First-principles data

Q: What does r2SCAN+rVV10 give for C₁₇H₁₀F₅FeNO in P2₁?
A: The electron density of states mass is 9.1 m_e, the effective density of conduction states at 300 K is 6.9e+20 per cm³, the distance to the next conduction band is 0.00 eV, the hole density of states mass is 32 m_e, the effective density of valence states at 300 K is 4.6e+21 per cm³ and the distance to the next valence band is 0.00 eV.

Task: estimate the r2SCAN+rVV10 result for La₄SnAsS₂ in P2/m.
Answer: interband ε2 (3 eV) 7.7 and interband ε2 (5 eV) 6.6

Task: estimate the r2SCAN+rVV10 result for Y₄SbTe₂Se in P2/m.
Answer: interband ε2 (3 eV) 5.4 and interband ε2 (5 eV) 8.6

Task: estimate the r²SCAN result for K₃TbGe₃O₈(OH)₂ in Pnma.
Answer: field gradient Vzz (H) 2.66 ×10²¹ V/m², field gradient's asymmetry (H) 0.10, quadrupole coupling size (H) 0.184 MHz and highest NQR line (H) 0.142 MHz